crystal & symmetry & case & functional & remark & result \\
\hline
monoclinic HfO2 & P2_1/c & (Si_{Hf} + Si_{Hf}) complex, spin-polarized, total moment 0 μB at charge state -2 and 1 μB at charge state -3, not the lowest-energy structure but a metastable one at charge state -2 & HSE06 & a lower electronic state was found; one charge is never the lowest (negative U); the pair isn't bound at some charges; such energies were too low in their lab check & Franck-Condon photoionization energy for electron release from charge -3 2.36 eV \\
monoclinic ZrO2 & P21/c & Mg on Zr's site, net spin 1 μB at charge +1 and 0 μB at charge 0 & HSE06 & the same atoms are lower as another defect; the host also self-traps holes; such energies were too low in their lab check & vertical valence-band-to-defect transition energy, initial charge +1 2.18 eV \\